[SevenNet-0 (machine-learned potential)] Ru₂Y₄Mg₃ (space group P2/m, monoclinic): E_form = -0.25 eV per atom
[DFT-PBEsol] GaBP2 (space group P3m1): E_form = -0.16 eV per atom
[DFT-PBEsol] AlCoTi (space group P6₃/mmc, hexagonal): E_form = -0.52 eV per atom
[DFT-HSE06] Sn₂Sc₃Zr₃ (space group Fmmm, orthorhombic) (remark: doubtful: it includes the strain energy of another functional's geometry): E_form = -0.40 eV per atom